{"formula": "hydroxyl-covered hexagonal La₂O₃(0001) bearing 10.0 OH groups per square nanometer", "case": "O atom (in HO2; bonded to O, and to 3 La of the surface) of the adsorbed product of the step OH* + H2O2 → OOH* + H2O, 0.83 nm⁻² coverage", "xc": "r2SCAN ΔSCF on r2SCAN+rVV10 geometries", "remark": "its lab check passed, but had no case like this; one of several forms of this termination; the surface is metastable, as it has a lower form; the substrate's O line converged slowly; the product may have lower forms", "O 1s CLS in the initial-state approximation, relative to the substrate peak [eV]": 2.15}
{"formula": "hydroxylated α-cristobalite SiO₂(101) (single silanols, 4.9 OH/nm²)", "case": "O atom (in C3H9O4Si; bonded to 2 O) of the adsorbed product of the step O-SiHMe(OEt)* + O3 → O-SiH(OEt)(OOOMe)* (earlier: SiHMe(OEt)2 binds at O-H and loses OEt as EtOH), 0.61 nm⁻² coverage", "xc": "r2SCAN ΔSCF on r2SCAN+rVV10 geometries", "remark": "its lab check passed, but had no case like this; the product may have lower forms", "O 1s CLS in the initial-state approximation, relative to the substrate peak [eV]": 3.04}
{"formula": "SiO2 on 4H-SiC(1-100)", "case": "O atom (bonded to 1 C at 1.45 Å and 1 Si at 1.64 Å with an angle of 124°; 3.1 Å from the defect's centre; 1.1 Å into the amorphous SiO2 from the interface) at interstitial H (charge 0; spin moment 1 μB; 0.1 Å into the 4H-SiC from the interface) in a stack", "xc": "PBEsol ΔSCF on HSE06 geometries", "remark": "atoms' shifts narrowly missed their lab check; one small model of the interface", "initial-state (IS) core-level shift ΔEIS of O 1s, with the mean binding energy inside the defect-free amorphous SiO₂ taken as zero [eV]": 0.47, "O 1s CLS, screening part (ref. mean line inside defect-free a-SiO₂) [eV]": -0.93}